We ran r2SCAN on vacancy-mediated cadmium diffusion in OsAl (Pm-3m) (substituting for Al, as a complex with a vacant Al site) and found that its Bader atomic charge of cadmium in the transition-state configuration is -0.47 e, its magnetic moment of Cd at the transition state is 0.01 μ_B, its defect relaxation volume in the saddle-point configuration is 9.6 Å3, its minimum Cd-Al distance at the transition state is 2.44 Å and its minimum Cd-Os distance at the transition state is 2.76 Å.